Simulation summary

Calculations on an ordered alloy with aluminum at a site fraction x = 1/4 on the gallium sublattice of GaAs (F-43m) (cell formula Ga3AlAs4, SG P-43m, charge 0, shear plane (111), shear direction [11-2], other σ_ij = 0) with HSE06 on r2SCAN geometries (remark: not checked against measurements; another distortion may set in much earlier; earlier instabilities weren't tested) yield an ideal shear strength (estimated at the r2SCAN peak strain) of 6.15 GPa.

With RPBE, we obtain for an ordered alloy with calcium at a site fraction x = 1/8 on the aluminum sublattice of AlN (P6_3mc) (wurtzite structure, neutral Al7CaN8 cell of symmetry Cm, in shear on (10-10) along [-12-10], other stresses relaxed) (remark: not checked against measurements; the structure may change to another form before the highest stress; the cell distorts with no load, and only one orientation of that was followed; earlier instabilities weren't tested) a theoretical shear strength at the first true-stress peak of 11.3 GPa, an engineering shear strain γ at the ideal shear strength of 21 % and a change in ideal shear strength relative to the pure host of -37.0 %.

With RPBE, we obtain for ZnO (P6_3mc) (WZ, (0001)[1-100] shear loading, other σ_ij = 0) (remark: the same calculation in r2SCAN missed its lab check) a theoretical shear strength at the first true-stress peak of 8.33 GPa.

With PBEsol, we obtain for InP (F-43m) (relaxed (111)[11-2] shear, constant hydrostatic P = 4 GPa, stress and strain measured from the pressurized state) (remark: not checked against measurements) a theoretical shear strength at the first true-stress peak of 3.25 GPa and an engineering shear strain γ at the ideal shear strength of 28 %.

Calculations on TaN (P-6m2) (WC-type, (10-10)[0001] shear, other stress components relaxed) with PBEsol (remark: the same calculation in r2SCAN missed its lab check) yield a theoretical shear strength at the first true-stress peak of 27.1 GPa.

Calculations on SiC (P63mc) (4H polytype, in shear on (11-20) along [0001], other stresses relaxed) with RPBE (remark: the same calculation in r2SCAN missed its lab check; in r2SCAN an instability sets in before the peak) yield a theoretical shear strength at the first true-stress peak of 40.7 GPa.

Calculations on W (Im-3m) (sheared along [-1-11] on (123), cell otherwise free to relax) with RPBE (remark: the same calculation in r2SCAN missed its lab check) yield a theoretical shear strength at the first true-stress peak of 16.7 GPa.

With r2SCAN, we obtain for C (Fd-3m) (sheared along [1-10] on (110), cell otherwise free to relax) (remark: this method missed its lab check; another distortion may set in much earlier) a theoretical shear strength at the first true-stress peak of 139.4 GPa and a ratio of ideal shear strength to shear modulus of 0.280.

Calculations on Ge (Fd-3m) (sheared along [100] on (001), cell otherwise free to relax) with PBEsol (remark: the same calculation in r2SCAN missed its lab check) yield a theoretical shear strength at the first true-stress peak of 8.45 GPa.

Calculations on RuAl (Pm-3m) (relaxed (110)[001] shear, constant hydrostatic P = 4 GPa, stress and strain measured from the pressurized state) with PBEsol (remark: not checked against measurements; in r2SCAN an instability sets in before the peak) yield a theoretical shear strength at the first true-stress peak of 19.8 GPa and an engineering shear strain γ at the ideal shear strength of 24.5 %.

With RPBE, we obtain for LiTaO3 (R3c) (LiNbO3-type, (01-12)[0-111] shear, other stress components relaxed) (remark: the same calculation in r2SCAN missed its lab check) a theoretical shear strength at the first true-stress peak of 8.42 GPa.

Calculations on an ordered alloy with Al on 1 of 8 Ga sites in GaN (P63mc) (wurtzite structure, neutral Ga7AlN8 cell of symmetry P3m1, in shear on (10-10) along [-12-10], other stresses relaxed) with PBEsol (remark: not checked against measurements; earlier instabilities weren't tested) yield a theoretical shear strength at the first true-stress peak of 19.0 GPa, an engineering shear strain γ at the ideal shear strength of 26.7 % and a change in ideal shear strength relative to the pure host of -0.8 %.